{"compound": "CuTeSeI", "space_group": "P21/c, monoclinic", "method": "r2SCAN+rVV10", "volume [Å³ per atom]": 29.2}
{"compound": "Sc3SiO", "space_group": "Pm-3m, cubic", "method": "a learned potential, on a structure that the potential relaxed and DFT didn't", "volume by a learned potential, on a structure that it relaxed and DFT didn't [Å³ per atom]": 15.74, "formation energy by a learned potential, on a structure that it relaxed and DFT didn't [eV per atom]": -1.538, "energy above rivals by a learned potential, on a structure that it relaxed and DFT didn't [meV per atom]": 204}
{"compound": "HfNbN", "space_group": "P4/mmm, tetragonal", "method": "DFT-PBEsol", "density [g/cm³]": 11.60, "energy above competing phases [meV/atom]": 22, "states at Fermi level [per eV per atom]": 0.61}
{"compound": "MgGeN2", "space_group": "Pna21", "system": "temperature: 300", "method": "Boltzmann equation in PET-MAD, on a structure that the potential relaxed and DFT didn't", "share of the lattice thermal conductivity that is tunnelling between modes at 300 K by the Boltzmann equation in a learned potential [%]": 0.40, "share of the heat-carrying phonons' scattering that is by four-phonon collisions at 300 K by the Boltzmann equation in a learned potential [%]": 1.7, "free path beyond which half of the heat is carried at 300 K by the Boltzmann equation in a learned potential [nm]": 243.8, "lattice thermal conductivity along a at 300 K by the Boltzmann equation in a learned potential [W/(m K)]": 61.78, "lattice thermal conductivity along b at 300 K by the Boltzmann equation in a learned potential [W/(m K)]": 60.38, "lattice thermal conductivity along c at 300 K by the Boltzmann equation in a learned potential [W/(m K)]": 67.85}